{"formula": "NiGa2", "sg": "Fm-3m", "case": "(210) facet, no spin", "xc": "r²SCAN", "surface energy γ [J/m²]": 1.50}
{"formula": "Zr4CuAl7", "sg": "P-3m1", "xc": "r²SCAN", "shear modulus [GPa]": 94, "modulus of elasticity in tension [GPa]": 224}
{"formula": "KZnAs", "sg": "P4/nmm", "xc": "r2SCAN+rVV10", "theoretical band gap Eg [eV]": 0.35}
{"formula": "PbO (lead(II) oxide)", "sg": "P4/nmm", "xc": "HSE06", "magnetization M [μB per atom]": 0.00}
{"formula": "Co3Rh3Al2", "sg": "P4/mmm", "case": "(110) facet", "xc": "r²SCAN", "WF [eV]": 4.77}
{"formula": "L11 PtAg", "sg": "R-3m", "xc": "r²SCAN", "atomic volume [Å3/atom]": 16.0}
{"formula": "ScZr3Fe2Al6", "sg": "R3m", "xc": "r²SCAN", "theoretical band gap Eg [eV]": 0.00}
{"formula": "ScGa2AlO6", "sg": "Pna21", "xc": "r²SCAN", "mass density [g/cm^3]": 4.87, "E_coh per atom [eV/atom]": 5.84}